PBEsol on HSE06 geometries run on monoclinic ZrO2 (P21/c), interstitial Zr, charge -1, spin 1/2, about C1 symmetry, nucleus: Zr with 6 O at 2.13 to 2.48 Å and 2 Zr at 2.63 to 2.67 Å, part of the defect, 2.67 Å from the atom with the most spin (remark: not checked against measurements) finished: quadrupolar coupling constant of ⁹¹Zr = -55.6 MHz